Calculated properties

With PBEsol ΔSCF on r²SCAN+rVV10 geometries, we obtain for a C atom (in C8H10O2Ru; bonded to 2 H, C and Ru; one of 2 alike) of reacted tricarbonyl(2,3-dimethylbutadiene)ruthenium (split into C8H10O2Ru (on Al and Ru) and CO (on Ru)) on clean RuAl(110) slab (adsorption density 1.00 nm⁻²) (remark: not checked against measurements; other products may be lower; a charge-transfer final state, so the main line may lie higher) a core-level C 1s binding-energy shift (relative to C bonded to 2 H, C and Ru in gaseous Ru(dmbd)(CO)3, after adding the adsorbate-free surface's work function) of -1.67 eV.
With PBEsol on HSE06 geometries, we obtain for the Zn_In defect in indium gallium zinc oxide (InGaZnO4) [#10] (Ga and Zn ordered in rows, charge +1, spin 1, on the In site with 6 O at a mean 2.19 Å, about Cs symmetry) a total spin population on the Ga atoms of -0.01 electrons, a total spin population on the In atoms of -0.01 electrons, a total spin population on the O atoms of 1.73 electrons and a total spin population on the Zn atoms of 0.30 electrons.
Calculations on the IrO3/Ir(211) adsorption system with detailed balance with unit sticking on optB88-vdW//rev-vdW-DF2 (remark: the same calculation in rev-vdW-DF2 missed its lab check on binding energies) yield a log10(kd/s⁻¹) for desorption at 200 °C of -27.8, a log10(kd/s⁻¹) for desorption at 300 °C of -19.8 and a log10(kd/s⁻¹) for desorption at 400 °C of -14.3.
Calculations on MoO2Cl2 adsorbed on Mo(321) precovered with 10.8 O per nm² (1.11 nm² cell) with RPBE//rev-vdW-DF2 (remark: the same calculation in rev-vdW-DF2 missed its lab check on clean surfaces; the layer rearranges into a higher form than its reference, and a lower one may exist; an adsorbed state may be short-lived) yield a chemisorption or physisorption energy (negative if bound) of -0.34 eV.
With HSE06 hybrid DFT, we obtain for a Mg_Si-N_O pair in alpha-quartz SiO2 [#154] (charge +2, spin 1/2, about C1 symmetry, nucleus: O with 1 N at 1.31 Å and 1 Si at 1.69 Å, 1.31 Å from the atom with the most spin) a ¹⁷O Fermi contact term of -49.0 MHz, an anisotropic part b of the ¹⁷O hyperfine interaction (A∥ = a_iso + 2b) of -24.0 MHz, a ¹⁷O quadrupolar coupling constant CQ of -11.8 MHz, an asymmetry of the EFG tensor of 0.54, a spin density integrated over the atom's Voronoi cell of 0.129 electrons and a Ns↑ − Ns↓ in the atom's PAW sphere of 0.006 electrons.
With RPBE at r²SCAN's lattice, we obtain for a S_O-H_i pair in wurtzite ZnO [#186] (charge +1, Cs symmetry, local vibrational mode: the 2nd highest of 4 found about its light atoms, a bend or wag of H across its bond to O) (remark: further local modes may be missing) a harmonic frequency of 899 1/cm.
With PBE0-D3(BJ)//ωB97X-D3(BJ), we obtain for the gas-phase ion-pair formation e⁻ + HfCp(NMe2)2 → Hf(NMe2)2⁺ + Cp⁻ + e⁻ (remark: not checked against measurements) a thermochemical threshold Eth(0 K) of 8.12 eV.
Calculations on gaseous GaMe2(vinyl)⁺ (doublet, cation of: dimethyl(vinyl)gallium) with ωB97X-D3(BJ) yield a ZPE of 3.045 eV.